Simulation summary

rev-vdW-DF2//PBE0-D3(BJ) run on the gas-phase reaction Rh(EtCp)(cod) → Rh(cyclo[C(CH2)CHCHCHCH])(cod) + CH3, cod: 1,5-cyclooctadiene (remark: not checked against measurements) finished: enthalpy of reaction at 298 K = 311.8 kJ mol⁻¹
DFT (r2SCAN) run on HfZrO4 in Pc, Ga on Hf's site, net spin 1 μB at charge -2 and 0 μB at charge -3 (remark: one charge is never the lowest (negative U); the same atoms are lower as another defect; such barriers missed their lab check, and real ones can be far lower) finished: classical electron capture barrier at charge -2 from the configuration coordinate diagram = 0.27 eV
a collision-limit estimate on CCSD(T)//PBE0-D3(BJ) run on gas-phase reaction AlCl2(OMe) → AlCl(OMe) + Cl (remark: not checked against measurements) finished: log10 of an upper bound on the high-pressure rate constant in s⁻¹ at 200 °C = -36.7, log10 of an upper bound on the high-pressure rate constant in s⁻¹ at 300 °C = -27.4, log10 of an upper bound on the high-pressure rate constant in s⁻¹ at 400 °C = -20.8
DFT (r2SCAN) run on InGaZnO4 quenched into the amorphous state at 3 K ps⁻¹, 11 non-hydroxyl O atoms (those within 4 Å of the defect) at interstitial H (charge +1; as a hydroxyl; nearest metals Zn at 2.4 Å, Zn at 2.5 Å, In at 2.6 Å, In at 2.8 Å and Ga at 3.3 Å) (remark: not checked against measurements; a learned potential made the glass; without the cell's charged background, about 0.2 eV higher per unit of positive charge) finished: mean initial-state chemical shift in O 1s binding energy with respect to the same sites in the defect-free host = 0.13 eV
HSE06 on r2SCAN+rVV10 geometries run on antipolar Pbca polymorph of ZrO2 co-substituted with lanthanum (6.25% of metal sites) and titanium (3.12% of metal sites) and compensated by oxygen vacancies (1.56% of oxygen sites), fully relaxed, single Zr29La2TiO63 SQS (remark: not checked against measurements) finished: top of the occupied states relative to that of the polar Pca2_1 phase, anion-aligned = -0.04 eV, ΔE_CBM vs polar Pca21 phase (anion alignment) = 0.04 eV
transition-state theory on PBE0-D3(BJ) run on gas-phase reaction Ag(OMe) → AgH + HCHO (remark: not checked against measurements) finished: log10 of the high-pressure-limit rate constant in s⁻¹ at 200 °C = 0.9, log10 of the high-pressure-limit rate constant in s⁻¹ at 300 °C = 3.1, log10 of the high-pressure-limit rate constant in s⁻¹ at 400 °C = 4.6
HSE06 on r2SCAN geometries run on amorphous In-Zn oxide (In:Zn = 1:3), O atom (bonded to 4 Zn; 3.58 Å from the defect) at interstitial H (charge -1; as a hydroxyl; nearest metals Zn at 2.0 Å, Zn at 2.2 Å, Zn at 2.6 Å, In at 2.6 Å and Zn at 2.7 Å) (remark: such values missed their lab check; a learned potential made the glass; it may ionize in a larger cell; metals trap two of the electrons, and in HSE06 such forms are almost never as stable as charge +1) finished: electric quadrupole coupling constant C_Q of the O-17 nucleus = -1.22 MHz
ωB97M-V//r2SCAN+rVV10 run on SF4 on fluorinated monoclinic HfO2(-111) with 18.3 F/nm², coverage 0.76 per nm², reacted: split into SF3 (unbound) and F (on Hf), 1 S-F bond opened (remark: not checked against measurements; the surface is metastable, as it has a lower form; other products may be lower) finished: reactive adsorption energy relative to the gas-phase molecule (negative = exothermic) = -1.08 eV
r2SCAN+rVV10 run on amorphous SiO2 with 4.1 OH per nm², reaction [C2H3O2]* + WCl5 → Cl* + [C2H3O2]WCl4 at a full inhibitor layer of acetic acid (bound by AcOH + OH* → C2H3O2* + H2O; 3.4 per nm²), 1.45 nm² cell (remark: not checked against measurements; one patch of a glass that a learned potential made; the slab has a lower form) finished: ΔE_rxn (separated reactants → adsorbed products) = -1.05 eV, E(separated products) − E(separated reactants) = -0.23 eV
DFT (r2SCAN) run on amorphous gallium zinc oxide (5:1 Ga:Zn) with one O replaced by N, O site originally coordinated by three Ga atoms at 1.79, 1.88 and 1.91 Å (remark: a learned potential made the glass; not checked against measurements, and a related check on crystals missed; a single hole may be bound too weakly; one site in one model) finished: donor ionization energy (0/+) = 1.74 eV, transition level ε(−/0) measured down from the CBM = 1.41 eV, transition level ε(0/+) measured from the VBM = 0.39 eV, acceptor ionization energy (−/0) = 0.73 eV
optB88-vdW//rev-vdW-DF2 run on elementary step *NH2 + *O → *NH + *OH on the Si-terminated RhSi(011) surface (MnP structure, b < a < c) (remark: not checked against measurements) finished: surface reaction energy ΔE, each adsorbate in its own cell = 0.23 eV
PBE0-D3(BJ)//ωB97X-D3(BJ) run on the gas-phase dissociative ionization e⁻ + Al(O)H → AlH + O⁺ + 2 e⁻ (remark: not checked against measurements) finished: thermochemical threshold at 0 K = 18.85 eV
r2SCAN+rVV10//rev-vdW-DF2 run on Ti(N(CH3)2)* → Ti* + N(CH3)2* over the Si/Ti-terminated Ti5Si3 (0001) surface (remark: this method puts whole depositions too far uphill; run without spin, with rev-vdW-DF2's change with spin added; the program warned about an electronic state) finished: surface reaction energy ΔE, each adsorbate in its own cell = -0.08 eV
r2SCAN+rVV10 run on clean NiAl(110) surface, tetrakis(dimethylamido)hafnium adsorbed, surface cell area 0.92 nm² (remark: crowded by its periodic images) finished: change in the cell's dipole moment on adsorption (positive if its positive end points outward) = 0.73 e Å, work function change upon adsorption = -1.44 eV, zero-point energy correction to the adsorption energy = 0.15 eV, ΔS_ads (harmonic, 250 °C, 1 bar) = -299 J/(mol K)
PBE0-D3(BJ)//ωB97X-D3(BJ) run on gas-phase dissociative electron attachment e⁻ + Hdmap → CH2NMe2⁻ + CH3CHOH, parent molecule: 1-dimethylamino-2-propanol (remark: not checked against measurements) finished: thermochemical threshold at 0 K = 3.63 eV
r2SCAN+rVV10 on rescaled rev-vdW-DF2 geometries run on H diffusing outward at the Cu(111) surface, initial state: most stable subsurface site down to 2.15 Å, final state: most stable surface site, 2.0 H atoms nm⁻² finished: overall electronic energy barrier (w/o ZPVE) = 0.05 eV